OH-terminated amorphous SiO2 (4.1 OH nm⁻²), reaction OH* + MeSH → SMe* + H2O (MeSH = methanethiol), 1.45 nm² cell by r2SCAN+rVV10 (remark: this method missed its lab check on barriers; one patch of a glass that a learned potential made; the reference surface relaxed to a lower form; the slab has a lower form) → ΔE‡ relative to the separated reactants 1.08 eV